Task: estimate the PET-OMat-S (machine-learned potential) result for SnSi₆Ge₇ [R3] (+0.8% biaxial strain parallel to (0001)).
Answer: E(ε) − E(0) 1.424 meV per atom and half-trace of the in-plane stress tensor (compression negative) 1.242 GPa

Q: What does GGA-PBEsol give for Zn₅S₂Te₃ [R3m]?
A: The volume is 24.3 Å³ per atom.

Q: What does GGA-PBEsol give for Hf₄Co₇Ge₆ [Im3̄m] (-2.4% biaxial strain parallel to (110)) (remark: doubtful: the average over energy may be far from the value at the Fermi level itself, and can even change the other way)?
A: The N(E) within ~0.4 eV of E_F is 0.435 states/eV per atom.

Task: estimate the GGA-PBEsol result for MgGe2TeO6 [Fm-3m].
Answer: volume 11.7 Å³ per atom

Task: estimate the rVV10 result for Ge₂InSbTe₅ [P3m1] (+1.5% [11̄00] uniaxial strain) (remark: doubtful).
Answer: N(E) within ~0.2 eV of E_F 0.326 states/eV per atom

Q: What does BLYP give for AgPdNi2Si4 [Pm]?
A: The volume is 15.3 Å³ per atom.

Q: What does GGA-PBEsol give for BaB12Si [P4/mmm]?
A: The cell length a is 4.186 Å, the length of lattice vector c is 8.353 Å, the mass density is 3.349 g/cm³ and the ⟨d_NN⟩ is 1.890 Å.

Task: estimate the GGA-PBEsol result for Ba₂TiNbS₆ [P3̄m1] (-2.4% [11̄00] uniaxial strain).
Answer: calculated band gap E_g 0.00 eV

Q: What does rev-vdW-DF2 give for WMoS2Te2 [P-6m2] (+5.4% shear strain between [11-20] and [1-100])?
A: The ⟨d_NN⟩ is 2.564 Å, the shortest S–X distance (X in the first shell) is 2.427 Å and the longest S–neighbour distance in the first coordination sphere is 2.478 Å.

Task: estimate the vdW-DF-cx result for SnGeC₃ [Cm] (remark: doubtful: it includes the strain energy of another functional's geometry).
Answer: formation energy from the elements 1.05 eV/atom

Q: What does PET-MAD-S 1.6 (machine-learned potential) give for CdZnSe2 [R3m]?
A: The min. optical phonon freq. at Γ (imag. as negative) is 43.46 1/cm.

Q: What does vdW-DF-C09 give for LiZnN [F-43m]?
A: The bulk modulus K is 162 GPa.

Task: estimate the SevenNet-l3i5 (machine-learned potential) result for KNaTa₂S₆ [P4/mmm].
Answer: volume 22.7 Å³ per atom

Task: estimate the GGA-PBE result for La₂Ru₂I [P6₃/mmc].
Answer: cell length a 4.338 Å, length of lattice vector c 17.94 Å, mass density 6.891 g/cm³ and ⟨d_NN⟩ 2.973 Å

Task: estimate the SevenNet-0 (machine-learned potential) result for YIn₇N₈ [Cmmm] (remark: without LO-TO splitting).
Answer: ω_max(Γ) 473 1/cm

Q: What does HSE give for pyrite-type CdSe2 [Pa-3]?
A: The calculated band gap E_g is 1.49 eV.

Q: What does GGA-PBEsol give for TaNbSi₂C₄ [P3m1] (P3m1 atomic arrangement with 30% mixed pairs)?
A: The volume is 12.1 Å³ per atom.

Q: What does GGA-PBEsol give for BaCaHf2O6 [P4/mmm] (on the lattice of BaSrHf2O6)?
A: The m_e* is 0.48 mₑ.

Q: What does r²SCAN give for MgZnSi₂As₄ [I4̄]?
A: The m_e* is 0.38 mₑ.

Q: What does GGA-PBE give for AlGaN2 [P3m1]?
A: The volume is 11.2 Å³ per atom.

Q: What does vdW-DF-cx give for In₂B₃N₃As₂ [R3m] (remark: doubtful)?
A: The N(E) within ~0.2 eV of E_F is 0.159 states/eV per atom.

Q: What does PBE+D3(BJ) give for SnZrNb₂S₈ [P3m1] (ε_biax = +1.6% in the (0001) plane, all other strains zero)?
A: The ⟨d_NN⟩ is 2.530 Å, the shortest Zr–X distance (X in the first shell) is 2.541 Å and the longest Zr–neighbour distance in the first coordination sphere is 2.542 Å.

Task: estimate the MACE-MPA-0 (machine-learned potential) result for La₂RuGaO₆ [P4/mmm].
Answer: min. optical phonon freq. at Γ (imag. as negative) -68.48 1/cm

Q: What does GGA-PBE give for Mg2AlTaO6 [Fm-3m]?
A: The calculated band gap E_g is 1.60 eV.